## cubic CaF2 (111)/hexagonal Li3P (0001) heterointerface
r2SCAN+rVV10 with HSE06 band edges results
valence offset (film less substrate): -6.86 eV
conduction offset (film less substrate): 1.35 eV

## hexagonal AlN (10-10)/cubic PbSe (100) heterointerface
r2SCAN+rVV10 with HSE06 band edges results
valence offset (film less substrate): -2.18 eV
conduction offset (film less substrate): 3.15 eV

## monoclinic PbTi3O7 (100)/tetragonal CuInS2 (110) heterointerface
r2SCAN+rVV10 with HSE06 band edges results
valence offset (film less substrate): -1.39 eV
conduction offset (film less substrate): 0.705 eV

## orthorhombic YF3 (010)/orthorhombic KO (010) heterointerface, coincidence cell 2
r2SCAN+rVV10 with HSE06 band edges results
valence offset (film less substrate): -6.56 eV
conduction offset (film less substrate): -0.480 eV